Calculated properties

## α-GaN, Ru-for-Ga substitution (Ru_Ga), charge -1, spin 2, about Cs symmetry, nucleus: N with 3 Ga at 1.90 Å and 1 Ru at 2.15 Å, 2.15 Å from the atom with the most spin, mean of 2 alike
r2SCAN on HSE06 geometries results
remark: the ground state is unsure; in a test radical the isotropic part was over 25% off the all-electron value
¹⁴N Fermi contact hyperfine constant: 6.70 MHz
dipolar hyperfine coupling T of ¹⁴N (A∥ = A_iso + 2T): 0.88 MHz

## 2H-AlN, Y–vacancy complex (Y_Al–V_N), charge -2, spin 1/2, about Cs symmetry, nucleus: N with 4 Al at 1.86 to 1.94 Å, 4.19 Å from the atom with the most spin, mean of 2 alike
r2SCAN on HSE06 geometries results
remark: in a test radical the isotropic part was over 25% off the all-electron value
¹⁴N Fermi contact hyperfine constant: 5.56 MHz
dipolar hyperfine coupling T of ¹⁴N (A∥ = A_iso + 2T): 0.76 MHz

## h-BN [P63/mmc], Be on B's site next to a vacancy of B, at the measured lattice, charge -1, spin 1/2, about C1 symmetry, nucleus: N with 1 B at 1.44 Å, 1 N at 1.59 Å and 1 Be at 1.75 Å, 2.66 Å from the atom with the most spin
r2SCAN on HSE06 geometries results
remark: in a test radical the isotropic part was over 25% off the all-electron value
¹⁴N Fermi contact hyperfine constant: 17.5 MHz
dipolar hyperfine coupling T of ¹⁴N (A∥ = A_iso + 2T): 2.36 MHz